Simulation summary

1. sapphire (alumina), Pt_Al center, defect charge +2, electron spin 1/2, point symmetry ~C1: PBEsol on HSE06 geometries total spin population on the Al atoms 0.01 electrons, total spin population on the O atoms 0.68 electrons, total spin population on the Pt atoms 0.31 electrons
2. ordered Hf0.5Zr0.5O2 (space group Pc), N_O-Al_Zr pair, polar o-phase, (001) planes stacked Hf/Zr/Hf/Zr, q = -1, spin state S = 1/2, O site with a first shell of 1 Hf + 2 Zr at d_avg = 2.11 Å, local symmetry ~C1: HSE06 total spin population on the Al atoms 0.00 electrons, total spin population on the Hf atoms 0.00 electrons, total spin population on the N atoms 0.87 electrons, total spin population on the O atoms 0.14 electrons, total spin population on the Zr atoms -0.01 electrons